[RPBE] BeSe (F-43m), under uniaxial tension along [110], all other stress components relaxed: true tensile stress σ at ε = 30% = 13.7 GPa
[r²SCAN] Mo (Im-3m), ordered alloy formed by replacing 1 out of every 16 Mo atoms with As, neutral Mo15As supercell, space group Pm-3m, uniaxial tension along [100], transverse stresses relaxed: true tensile stress σ at ε = 1% = 3.17 GPa, true tensile stress σ at ε = 2.5% = 7.54 GPa, true tensile stress σ at ε = 5% = 13.9 GPa, true tensile stress σ at ε = 7.5% = 18.9 GPa, true tensile stress σ at ε = 10% = 22.8 GPa, true tensile stress σ at ε = 12.5% = 24.8 GPa
[GGA-PBEsol] Al3Ta (I4/mmm), D0₂₂, [101] uniaxial-stress tension (transverse and shear stresses zero): true tensile stress σ at ε = 1% = 2.55 GPa, true tensile stress σ at ε = 2.5% = 6.02 GPa, true tensile stress σ at ε = 5% = 10.9 GPa, true tensile stress σ at ε = 7.5% = 14.7 GPa, true tensile stress σ at ε = 10% = 17.3 GPa, true tensile stress σ at ε = 12.5% = 18.8 GPa
[GGA-PBEsol] InAs (F-43m), in tension along [211], other stresses relaxed: true tensile stress σ at ε = 15% = 8.98 GPa, true tensile stress σ at ε = 17.5% = 9.70 GPa, true tensile stress σ at ε = 20% = 10.1 GPa, true tensile stress σ at ε = 21.3% = 10.2 GPa, true tensile stress σ at ε = 22.5% = 10.2 GPa, true tensile stress σ at ε = 23.8% = 9.94 GPa
[RPBE] W (Im-3m), ordered alloy with Li on 1 of 16 W sites, neutral W15Li cell of symmetry Pm-3m, in tension along [100], other stresses relaxed: true tensile stress σ at ε = 1% = 3.27 GPa, true tensile stress σ at ε = 2.5% = 7.79 GPa, true tensile stress σ at ε = 5% = 14.2 GPa, true tensile stress σ at ε = 7.5% = 19.2 GPa, true tensile stress σ at ε = 10% = 22.2 GPa, true tensile stress σ at ε = 12.5% = 23.8 GPa
[RPBE] Ag (Fm-3m), under uniaxial tension along [111], all other stress components relaxed (remark: past the first instability in r2SCAN): true tensile stress σ at ε = 10% = 6.93 GPa, true tensile stress σ at ε = 12.5% = 7.86 GPa, true tensile stress σ at ε = 15% = 8.49 GPa, true tensile stress σ at ε = 17.5% = 8.83 GPa, true tensile stress σ at ε = 20% = 8.94 GPa, true tensile stress σ at ε = 22.5% = 8.70 GPa
[r²SCAN] RuSi (Pm-3m), under uniaxial tension along [221], all other stress components relaxed (remark: past the first instability in r2SCAN): true tensile stress σ at ε = 7.5% = 15.1 GPa, true tensile stress σ at ε = 10% = 18.5 GPa, true tensile stress σ at ε = 12.5% = 20.6 GPa, true tensile stress σ at ε = 15% = 21.9 GPa, true tensile stress σ at ε = 17.5% = 22.5 GPa, true tensile stress σ at ε = 20% = 22.7 GPa
[GGA-PBEsol] CdSe (P63mc), hexagonal wurtzite, tensile loading parallel to [10-10], cell otherwise free to deform: true tensile stress σ at ε = 1% = 0.43 GPa, true tensile stress σ at ε = 2.5% = 1.10 GPa, true tensile stress σ at ε = 5% = 2.26 GPa, true tensile stress σ at ε = 7.5% = 3.44 GPa, true tensile stress σ at ε = 10% = 4.60 GPa, true tensile stress σ at ε = 12.5% = 5.66 GPa
[RPBE] AlFe (Pm-3m), under uniaxial tension along [111], all other stress components relaxed: true tensile stress σ at ε = 15% = 24.9 GPa
[r²SCAN+rVV10] Sb2Te3 (R-3m), tetradymite structure, [10-10] tension, transverse and shear stresses relaxed (remark: past the first instability in r2SCAN+rVV10): true tensile stress σ at ε = 20% = 5.98 GPa, true tensile stress σ at ε = 22.5% = 6.34 GPa, true tensile stress σ at ε = 23.5% = 6.39 GPa, true tensile stress σ at ε = 25% = 6.31 GPa, true tensile stress σ at ε = 27.5% = 6.00 GPa
[RPBE] BaF2 (Fm-3m), CaF2-type, under uniaxial tensile stress along [100] (remark: past the first instability in r2SCAN): true tensile stress σ at ε = 17.5% = 11.4 GPa, true tensile stress σ at ε = 20% = 13.0 GPa, true tensile stress σ at ε = 22.5% = 14.5 GPa, true tensile stress σ at ε = 25% = 15.9 GPa, true tensile stress σ at ε = 27.5% = 17.2 GPa, true tensile stress σ at ε = 30% = 18.4 GPa
[r²SCAN] AlRu (Pm-3m), under uniaxial tension along [210], all other stress components relaxed (remark: past the first instability in r2SCAN): true tensile stress σ at ε = 22.5% = 21.6 GPa
[r²SCAN] CW (P-6m2), WC-type crystal, [2-1-13] tensile test, cell otherwise free to relax: true tensile stress σ at ε = 1% = 7.16 GPa, true tensile stress σ at ε = 2.5% = 17.1 GPa, true tensile stress σ at ε = 5% = 31.3 GPa, true tensile stress σ at ε = 7.5% = 42.4 GPa, true tensile stress σ at ε = 10% = 50.6 GPa, true tensile stress σ at ε = 12.5% = 56.5 GPa
[r²SCAN] NiSi2 (Fm-3m), CaF2-type, under uniaxial tensile stress along [110]: true tensile stress σ at ε = 15% = 18.8 GPa
[GGA-PBEsol] Ru (P63/mmc), ordered alloy formed by replacing 1 out of every 16 Ru atoms with Be, electrically neutral P-6m2 cell of Ru15Be, tensile test along [0001], fully relaxed apart from the imposed strain: true tensile stress σ at ε = 15% = 35.7 GPa, true tensile stress σ at ε = 17.5% = 34.3 GPa
[r²SCAN] NV (Fm-3m), under uniaxial tension along [111], all other stress components relaxed (remark: in r2SCAN the structure is unstable, or nearly so, even before it's strained): true tensile stress σ at ε = 15% = 43.8 GPa, true tensile stress σ at ε = 17.5% = 51.9 GPa, true tensile stress σ at ε = 20% = 60.3 GPa, true tensile stress σ at ε = 22.5% = 68.5 GPa, true tensile stress σ at ε = 25% = 76.1 GPa, true tensile stress σ at ε = 27.5% = 82.8 GPa